Computed values

compound; space group; theory; shear modulus [GPa]; Young's modulus [GPa]
Sc2Se2S; C2/m; DFT (r2SCAN); 38; 94
orthorhombic Al2SiTe; #33; DFT (r2SCAN); 32; 81
tetragonal CrPdTi2; #123; DFT (r2SCAN); 63; 165
tetragonal Co9LaSi4; #140; DFT (r2SCAN); 78; 207
monoclinic NbO4Yb; #15; DFT (r2SCAN); 65; 171
orthorhombic O4RuTa; #65; DFT (r2SCAN); 84; 226
NaYCl4; P-1; r2SCAN+rVV10; 14; 36
monoclinic NTe3Y3; #14; r2SCAN+rVV10; 24; 62